DFT results

We ran B3LYP-D4/C-PCM with 12 explicit outer waters on [Ce(C10H13N2O8)(H2O)2] dissolved in water (dodecahedral, doublet, ligand bound by 2 amine N and 4 carboxyl O, protonated at carboxyl O; ligand, in any protonation state: ethylenediaminetetraacetate) and found that its average Ce–O bond distance for coordinated carboxy groups is 2.452 Å, its average bond distance between Ce and the amine N of the ligand is 2.786 Å, its ⟨r(Ce–OH2)⟩ is 2.602 Å, its count of donated hydrogen bonds to outer-sphere water is 5 and its hydrogen-bond number NHB (donor: outer waters, acceptor: solute) is 8.